Compound; System; Method; Remark; Net s spin on the atom (in its PAW sphere) [electrons]; Net p spin on the atom (in its PAW sphere) [electrons]; Net d spin on the atom (in its PAW sphere) [electrons]
amorphous InGaZnO_x (In/Ga/Zn molar ratio 1/1/2); "Ga atom (neighbours O at 1.82, 1.85 and 1.86 Å; nearest metal Ga at 3.04 Å; 1.89 Å from the defect) with the most spin in its sphere at an O vacancy holding one H (charge 0; as H on metal; the missing O was bonded to 2 Ga and 1 Zn; nearest metals Ga at 1.9 Å, Zn at 2.5 Å, Ga at 2.7 Å, Zn at 3.1 Å and Zn at 3.2 Å)"; LAK on r²SCAN geometries; "a learned potential made the glass; this form is never the stable one in HSE06"; 0.109; 0.111; 0.003